Calculated properties

- rhombohedral Be2Zn3S4Se (space group R3m, #160), neutral Se-on-S antisite (site 2 of 4), supercell size: 40 atoms, reference: pure elements: r2SCAN meta-GGA defect formation enthalpy ΔH_f 0.60 eV
- InGaNAs (space group R3m), neutral As-on-Ga antisite, 28-atom cell, from the pure elements: DFT (PBE) defect formation enthalpy ΔH_f 1.78 eV
- trigonal ordered InAs0.5Sb0.5 (space group P3m1, #156), neutral Sb-on-As antisite, supercell size: 36 atoms, reference: pure elements: DFT-LDA (remark: doubtful: it includes the strain energy of another functional's geometry) defect formation enthalpy ΔH_f 0.00 eV
- simple cubic Ge (space group Pm-3m, #221), neutral N in an interstitial position, supercell size: 32 atoms, reference: pure elements: DFT (PBE) (remark: doubtful) defect formation enthalpy ΔH_f 3.02 eV